DFT results

compound & symmetry & system & functional & cell volume per atom [Å3/atom] \\
\hline
BaFe₂S₄ & P6₃22 & [112̄0] axis strained uniaxially by +1% & GGA-PBEsol & 24.7 \\
ordered In₀.₇₅Ga₀.₂₅Sb₀.₂₅As₀.₇₅ & R3m & (0001) in-plane biaxial strain of -1% & DFT-LDA & 27.3 \\
HgZn₂Te₃ & P6₃mc & - & MACE-MPA-0 (machine-learned potential) & 32.1 \\
Cs₂NaAuCl₆ & I4/mmm & - & PBE+D3(BJ) & 30.7 \\
YSc4N5 & Immm & - & GGA-PBE & 12.2 \\
TaWMo2C4 & P-6m2 & +3% uniaxial strain along [1-100] & GGA-PBEsol & 12.1 \\
Pb₃HfNb₂O₉ & Cmmm & - & WC & 13.5 \\
ordered PbS₀.₄Se₀.₄Te₀.₂ & I4̄m2 & at 0.5 gigapascals & GGA-PBE & 35.7 \\